Compound, Symmetry, System, Theory, Remark, Result
"Sn(NMe2)4 adsorbed on fluorinated wurtzite ZnO(10-10), with 11.9 F per nm²", -, "coverage 0.75 per nm², intact", r²SCAN+rVV10, "the surface is metastable, as it has a lower form; a bond of the surface opens", "closest bonding distance of adsorbate Sn to surface F 2.27 Å; closest bonding distance of adsorbate N to surface Zn 1.96 Å; largest Sn-N bond length change, adsorbed minus free molecule 0.167 Å; largest C-N bond length change, adsorbed minus free molecule 0.035 Å; largest C-H bond length change, adsorbed minus free molecule -0.011 Å"
electron-attachment-induced NCO loss from gas-phase PH2(NCO) giving PH2⁻, -, -, B2GP-PLYP-D3(BJ)//ωB97X-D3(BJ), not checked against measurements, thermodynamic threshold energy at 0 K 2.52 eV
interstitial H in amorphous In-Ga-Zn oxide (In:Ga:Zn = 10:1:1), -, -, HISS, "a learned potential made the glass; not checked against measurements; leaves out levels buried in the valence band; some of its traps are shallow in r2SCAN, and may ionise in a larger cell", "standard deviation over sites of the filled Kohn-Sham defect level (charge -1, as a hydroxyl beside two trapped electrons) 0.49 eV"
hydroxylated monoclinic HfO2(-111) slab carrying 2.3 bridging and 2.3 terminal OH groups per square nanometer, -, "band of the torsion of OH bonded to Hf (mixed with the motion of the slab's own bonds; one mode per cell) at the reacting site before the step O-H* + MoO2Cl2 → O-MoO2Cl* + HCl, slab model with a cell area of 1.3 nm²", PBEsol, "not checked against measurements; less sure, as it couples to atoms that were held", "integrated IR absorption intensity per cell, polarised along the surface normal 29 km/mol"
OH-terminated amorphous Al2O3 (7.2 OH nm⁻²), -, "reaction SiH3(nBu) → SiH2(nBu)* + H* (SiH3(nBu) = butylsilane), 1.11 nm² periodic slab model", optB88-vdW//r²SCAN+rVV10, not checked against measurements; one patch of a glass that a learned potential made; the product is barely a minimum; the slab has a lower form, energy change of reaction from isolated reactants to adsorbed products 0.00 eV
"Al,Y-codoped polar orthorhombic (Pca2_1) Hf0.5Zr0.5O2 with Al on 6.25% and Y on 6.25% of the cation sites and compensating vacancies on 3.12% of the O sites", -, "fully relaxed Hf14Zr14Al2Y2O62 supercell, one special quasi-random structure", LDA, -, "average clamped static dielectric constant 27.4; low-frequency dielectric constant along [100], the long axis, at constant strain 21.4; clamped static relative permittivity along b 26.5; static dielectric constant along the polar c axis at fixed strain 34.2"
bare Ru(0001), -, "W atom (in C10H24N3W; bonded to 3 N, and to Ru of the surface) of reacted W(NtBu)2(NMe2)2 (split into C10H24N3W (on Ru) and C2H6N (on Ru)), coverage 0.63 per nm²", r²SCAN+rVV10, other products may be lower, minimum W–N bond length 1.87 Å; max. W-N bond distance 1.96 Å; distance from adsorbate W to the bonded surface Ru atom 2.53 Å; height h above the top non-H atom of the adsorbate-free slab 2.2 Å
amorphous SiO2 with 4.1 OH per nm², -, "reaction O-H* + Ru(C6H6)(chd) → O-Ru(C6H6)(chd·H)* (Ru(C6H6)(chd) = (benzene)(1,3-cyclohexadiene)ruthenium) at a full inhibitor layer of (dimethylamino)trimethylsilane (bound by SiMe3(NMe2) + H* → SiC3H9* + C2H7N; 2.8 per nm²), 1.45 nm² cell", optB88-vdW//r²SCAN+rVV10, not checked against measurements; a spectator ligand has slipped on or left its metal; one patch of a glass that a learned potential made; the slab has a lower form, "apparent barrier (transition state vs. separated reactants) 2.61 eV; activation energy Ea referenced to the adsorbed state 3.47 eV; ΔETS = ETS(with inhibitor) − ETS(without inhibitor), best site on each surface 3.14 eV; energy change of reaction from isolated reactants to adsorbed products 2.12 eV"
the reaction (CH3)2NNH2* → CH3N(CH2)NH2* + H* on Rh(111), -, -, harmonic transition-state theory on RPBE//rev-vdW-DF2, -, "log10 of the forward rate coefficient in s⁻¹ at 200 °C 4.9; log10 of the forward rate coefficient in s⁻¹ at 300 °C 6.2; log10 of the forward rate coefficient in s⁻¹ at 400 °C 7.2; common logarithm of the rate constant of the back reaction in s⁻¹ per site, at 300 °C and unit coverages 4.9; log10 of the fraction of gas-phase collisions with the surface that lead to reaction at 300 °C -9.2"
cubic ZrN (zirconium nitride), "Fm-3m, cubic", "freestanding [100]-oriented nanowire, 0.78 nm in diameter,, wire stoichiometry Zr9N9, 18 atoms in the 1D unit cell", r2SCAN, -, fraction of bulk bonds broken in the ideal cut (bond cutoff 2.75 Å) 22 %; share of atoms with fewer nearest neighbours than in the bulk (ideal cut) 89 %
gas-phase dissociation nacnac⁻ → CH3NC(CH3)CHC(CH3)N⁻ + CH3, -, "parent molecule: the neutral radical of the N,N'-dimethyl-2,4-pentanediiminato ligand", ωB97M-V//ωB97X-D3(BJ), not checked against measurements, reaction energy for dissociation at 0 K 2.89 eV
Zn atom inserted into amorphous Si4O5N2, -, "for q = 0, averaged over cells with only the lowest-energy site of each counted", HSE06 on r²SCAN geometries, not checked against measurements; a learned potential made the glass, solution energy (atomic Zn reference) -0.61 eV
glassy In2O3, -, "O atom (neighbours In at 2.06 Å (which has 6 O), In at 2.09 Å (5 O), In at 2.09 Å (5 O); 2.43 Å from the defect) at an O vacancy holding two H (charge 0; as two H on metals; the missing O was bonded to 4 In; nearest metals In at 1.8 Å, In at 2.4 Å, In at 2.5 Å, In at 3.1 Å and In at 3.7 Å)", LAK ΔSCF on r²SCAN geometries, not checked against measurements; a learned potential made the glass, O 1s core-level shift (CLS) from the mean O binding energy in the pristine film -0.17 eV
"model Ru native oxide: disordered RuO2 overlayer on Ru(0001), 3.8 OH per nm²", -, "reaction O-H* + SiMe3(NMe2) → O-SiMe3* + HNMe2 (SiMe3(NMe2) = (dimethylamino)trimethylsilane), 1.57 nm² periodic slab model", optB88-vdW//r²SCAN+rVV10, not checked against measurements; its electronic state is in doubt; one patch of a glass that a learned potential made; other bonds change too, energy change of reaction from isolated reactants to adsorbed products -2.38 eV; reaction energy from the separated reactants to the separated products -0.87 eV; E_des of the gaseous product 1.51 eV
orthorhombic PbZrO3 (lead zirconate), "Pbam, orthorhombic", "substitutional magnesium impurity at the zirconium site, Δμi = 0 for all elements, relative to the elemental phases", HSE06, a hybrid suits this metal reservoir poorly; not checked against measurements, ΔHf (EF = E_VBM + Eg/2) 3.96 eV; preferred defect charge q with the electron chemical potential at mid-gap -2 e; energy of formation for net charge 0 with the electron chemical potential at the VBM 6.84 eV; energy of formation for net charge -2 with the electron chemical potential at the VBM 7.85 eV
amorphous phase of In-Ga-Zn-O with 2:2:1 cation stoichiometry, -, "O atom (of a hydroxyl; neighbours Ga at 1.94 Å (which has 4 O), In at 2.23 Å (6 O), In at 2.36 Å (6 O); H at 0.984 Å; 0.98 Å from the defect) at interstitial H (charge -1; as a hydroxyl; nearest metals Ga at 2.6 Å, In at 2.6 Å, Ga at 2.6 Å, In at 2.7 Å and Ga at 3.1 Å)", r2SCAN, "such values missed their lab check; a learned potential made the glass; it may ionize in a larger cell; metals trap two of the electrons, and in HSE06 such forms are almost never as stable as charge +1", ¹⁷O quadrupole coupling constant (C_Q) -5.21 MHz; η (EFG) 0.35